Computed values

zinc-blende SiGe (space group F-43m), vacancy of Si, an ordered alloy, net spin 1 μB at charge +1 and 0 μB at charge 0
functional: HISS + one-dimensional multiphonon theory with HSE06 coupling
remark: the spin is unsure; a lower electronic state was found; the carrier changes its orbital on the way; from an extrapolated curve; near or past the s-wave limit, so it only shows fast capture; such values missed their lab check badly, and real capture can be far faster
direct multiphonon capture cross-section at 300 K (hole capture at charge 0): 1.9e-13 cm²

Σ3 (33-1)/(1 1 13)[1-10] asymmetric tilt grain boundary in fcc Cu
functional: LAK + Landauer transport
remark: the same calculation in r2SCAN missed its lab check
specific resistance: 0.118 fΩ m²
mean electron reflection probability (incident from the (33-1) grain): 13.5 %
mean electron reflection probability (incident from the (1 1 13) grain): 10.1 %
Landauer conductance per area: 1.000 ×10¹⁵ S/m²

ordered GeSe0.75S0.25 (space group P-1, triclinic), Cl interstitial defect, ordered compound, μ_i set to the pure elements
functional: rev-vdW-DF2 with HSE06 band edges
remark: a lower state may be missing; not converged with the cell's size; not checked against measurements
formation energy with Fermi level in mid gap: -0.12 eV
most stable charge with Fermi level in mid gap: -1 e

amorphous SiO2 film surface with an areal OH density of 4.1/nm², MoCl5 adsorbed on a full inhibitor layer of (dimethylamino)trimethylsilane (bound by SiMe3(NMe2) + H* → SiC3H9* + C2H7N; 2.8 per nm²), surface cell area 1.45 nm²
functional: transition-state theory on r2SCAN+rVV10
remark: not checked against measurements; one patch of a glass that a learned potential made; the slab has a lower form; with estimated vibrations
log10 of the rate constant of molecular desorption in s⁻¹ (250 °C): 12.5

removal of one neutral oxygen atom from gaseous MoO2F⁻ to leave MoOF⁻
functional: ωB97M-V//ωB97X-D3(BJ)
remark: not checked against measurements
dissociation energy at 0 K: 7.05 eV

Zn/Si co-substituted wurtzite AlN with cation-site fractions of 4.17% Zn and 4.17% Si, σ = 0, single SQS configuration, Al44Zn2Si2N48
functional: LDA
longitudinal sound speed along c at open circuit: 10.80 km/s

a-InGaZnO4, O atom (bonded to 1 Ga and 2 Zn; 2.00 Å from the defect) at interstitial H (charge +1; as a hydroxyl; nearest metals Ga at 2.5 Å, Ga at 2.6 Å, In at 2.6 Å, Ga at 2.9 Å and Zn at 3.1 Å)
functional: HSE06 on r2SCAN geometries
remark: such values missed their lab check; a learned potential made the glass
quadrupole coupling C_Q of ¹⁷O: 4.36 MHz

single interstitial Ba atom in a-Al2O3, charge state +2, averaged over the lowest-energy site in each cell
functional: r2SCAN
remark: this method missed its lab check; a learned potential made the glass
distance from Ba to its nearest atom: 2.56 Å

reaction ScBr3(g) → ScBr2(g) + Br(g)
functional: ωB97M-V//ωB97X-D3(BJ)
remark: not checked against measurements; unsure, as CCSD(T) disagrees
bond dissociation energy at 0 K: 4.24 eV

HfSiO4 (amorphous), reaction Si-O + H2O → Si-OH + H-O of one molecule with one Si-O bond, one site chosen for a low-lying TS, bond length 1.59 Å, attacked Si neighbors: 4 O, leaving O neighbors: 1 Si + 1 Hf, Si–O–Hf angle: 117°
functional: transition-state theory on r2SCAN+rVV10
remark: not checked against measurements; a learned potential made the glass; other bonds change too; the search is unsure in glasses with a metal; the attacked bond doesn't fully break; no tunnelling or back reaction
log10 of the rate per bond in s⁻¹ (in equilibrium with the gas at 1 bar, 400 °C): 2.7
log10 of the rate per bond in s⁻¹ (in equilibrium with the gas at 1 bar, 900 °C): 6.3

interstitial O in amorphous In-Ga oxide (In:Ga = 3:1), at a site where it rests at charge 0 as a peroxide ion, with O bonded to In at 2.16 Å, In at 2.25 Å, In at 2.45 Å, and O bonded to Ga at 2.01 Å, In at 2.10 Å, Fermi level at the conduction band minimum, against ½O2
functional: HSE06 (relaxed in HSE06)
remark: a learned potential made the glass; not checked against measurements, and a related check on crystals missed; one site in one model
formation energy (charge 0): 0.73 eV
formation energy (charge -2): -0.38 eV

gaseous SiMe(OSiH3), name: methyl(siloxo)silicon
functional: binary-encounter-Bethe (BEB) theory on Hartree-Fock orbitals with an ωB97M-V threshold
remark: not checked against measurements
electron-impact ionization rate coefficient (Maxwellian electrons, kT = 2 eV): 4.9e-16 m³/s
electron-impact ionization rate coefficient (Maxwellian electrons, kT = 3 eV): 3.1e-15 m³/s
electron-impact ionization rate coefficient (Maxwellian electrons, kT = 5 eV): 1.8e-14 m³/s
electron-impact ionization rate coefficient (Maxwellian electrons, kT = 10 eV): 8.5e-14 m³/s

gaseous SiMe(OH)3, name: trihydroxy(methyl)silane
functional: B2GP-PLYP-D3(BJ)//ωB97X-D3(BJ)
remark: not checked against measurements
vertical ionization energy: 11.25 eV
adiabatic ionization energy: 9.89 eV

hydrogenated amorphous silicon carbonitride (SiCN:H) with 39% H (modelled as Si36N22C28H54), reaction Si-H + CH3OH → Si-OCH3 + H2 of one molecule with one Si-H bond, at one 1.49 Å bond picked for a low product, with the attacked Si bonded to 1 H, 1 N and 2 C, and the leaving H to 1 Si
functional: PBE0-D3(BJ) on r2SCAN+rVV10 geometries
remark: the same calculation in r2SCAN+rVV10 missed its lab check on reaction energies; the glass is a bond-switching model
reaction energy (from the free gas and the empty glass, with the by-product removed to the gas, negative if favourable): -1.11 eV

a-Ga2O3, Ga atom (bonded to 5 O; 2.12 Å from the defect) at an O vacancy (charge +2; the missing O was bonded to 3 Ga; nearest metals Ga at 2.0 Å, Ga at 2.1 Å, Ga at 2.7 Å, Ga at 3.0 Å and Ga at 3.0 Å)
functional: r2SCAN
remark: such values missed their lab check; a learned potential made the glass
quadrupole coupling C_Q of ⁷¹Ga: 26.4 MHz
field-gradient asymmetry η: 0.29

gas-phase dissociative ionization e⁻ + Ge(iPr)Cl3 → Ge(iPr)Cl2 + Cl⁺ + 2 e⁻
functional: ωB97M-V//ωB97X-D3(BJ)
remark: not checked against measurements
thermochemical threshold energy at 0 K: 17.00 eV

OH-terminated α-Al2O3(0001) with a bridging-OH coverage of 15.3 per nm², reaction O-H* + AlCl3 → O-AlCl2* + HCl (first ligand exchange), 1.37 nm² supercell
functional: transition-state theory on rev-vdW-DF2//r2SCAN+rVV10
remark: r2SCAN+rVV10 missed its lab check on barriers; the products lie above the transition state
log10 of the rate constant of crossing the barrier in s⁻¹ (from the adsorbed state, 100 °C): 0.9
log10 of the rate constant of crossing the barrier in s⁻¹ (from the adsorbed state, 200 °C): 3.5
log10 of the rate constant of crossing the barrier in s⁻¹ (from the adsorbed state, 300 °C): 5.2
log10 of the rate constant of crossing the barrier in s⁻¹ (from the adsorbed state, 400 °C): 6.4

gas-phase dissociative electron attachment e⁻ + W(vinyl)Cl5 → W(vinyl)Cl4 + Cl⁻
functional: ωB97M-V//ωB97X-D3(BJ)
remark: not checked against measurements; far from the other functionals
thermochemical threshold energy at 0 K: -1.88 eV

acetylacetone (enol) adsorbed on fluorinated rutile SnO2(110), with 4.7 terminal F and 4.7 bridging F per nm², non-dissociative adsorption, θ = 0.78 nm⁻²
functional: ωB97M-V//r2SCAN+rVV10
remark: not checked against measurements; depends on the slab's thickness
adsorption energy (negative if bound): -1.02 eV

gaseous BiMe3, name: trimethylbismuth
functional: CCSD(T)//ωB97X-D3(BJ)
remark: not checked against measurements
vertical ionization energy: 8.39 eV

a single Mo adatom at a B step (with a triangular microfacet) of Ru(0001)
functional: PBEsol
remark: the same calculation in r2SCAN+rVV10 missed its lab check on barriers
hopping barrier on the upper terrace: 0.587 eV
hopping barrier along the step's foot: 0.744 eV
barrier for descending the step by a hop, from its upper edge: 0.999 eV
Ehrlich-Schwoebel barrier by a hop (descent saddle less terrace saddle): 0.618 eV
barrier for descending the step by exchange, from its upper edge: 0.542 eV
Ehrlich-Schwoebel barrier by exchange (descent saddle less terrace saddle): 0.162 eV

AlN (aluminum nitride) (space group P6_3mc, hexagonal), Frank–Shockley partial, partial with b = 1/6⟨2-203⟩ bounding a (0001) stacking fault, ξ ∥ ⟨11-20⟩, lowest-energy core of those found, dipole supercell with cores 16 Å apart
functional: r2SCAN
remark: not checked against measurements
smallest bond angle (at the Al core): 76 degrees
largest bond angle (at the Al core): 128 degrees
lowest change in an atom's Voronoi volume from the bulk (at the Al core): -9.1 %
highest change in an atom's Voronoi volume from the bulk (at the Al core): 24.0 %

gaseous GeMe3(dmae), dmae: 2-dimethylaminoethoxo
functional: PBE0-D3(BJ)
Ge-C distance (centre to ligand): 1.943 Å
Ge-O distance (centre to ligand): 1.795 Å
Ge-N distance (centre to ligand): 3.388 Å
intrinsic atomic orbital charge on the central Ge: 1.21 e
Bader charge on the central Ge: 1.83 e

SiH3 + H2 abstraction channel of the gas-phase H + SiH4 reaction
functional: r2SCAN-D4//ωB97X-D3(BJ)
reaction enthalpy at 298 K: -61.6 kJ/mol